## BaSrZnSeO6 (F-43m)
HSE06 results
remark: doubtful
direction-averaged hole mass mh (harmonic mean): 1.246 m_e

## Sc3Ni4Ge4 (Immm), neutral Ni-on-Ge antisite (9-fold site), 33-atom cell, from the pure elements
r2SCAN results
formation enthalpy: 1.7 eV

## Ta5Ru3 (P4/mmm)
MACE-MPA-0 (machine-learned potential) results
lowest q = 0 optical phonon frequency ν_opt (minus sign if imaginary): 54.84 cm^-1

## PtSnTe (Pca21), (100) surface, 9.7 Å film
BEEF-vdW results
E_vac − EF: 4.7 eV

## La3AuAg3(100) (Imm2), film 9.3 angstroms in thickness
optPBE-vdW results
N(E) within ~0.2 eV of EF: 0.916 states/eV per atom

## CaNiSb2(100) (P4/nmm), film 6.5 angstroms in thickness
HISS results
E_vac − EF: 3.9 eV

## NbRh(110) (Pmma), film 3.7 angstroms in thickness
HSEsol results
remark: doubtful: it includes the strain energy of another functional's geometry
surface formation energy: 2.6 J m-2

## SrSnO3 (Imma), substitutional Ti impurity at the Sr site (Ti_Sr), 1 out of 8
PBEsol results
computed largest eigenvalue gap in the neighborhood of the Fermi level: 1.109 eV
computed HOMO-LUMO energy gap ΔEHL: 0.248 eV
observed: SrSnO3 (Pnma): optical gap = 3.88 eV (298 K, direct allowed, undoped sample, UV-visible absorption)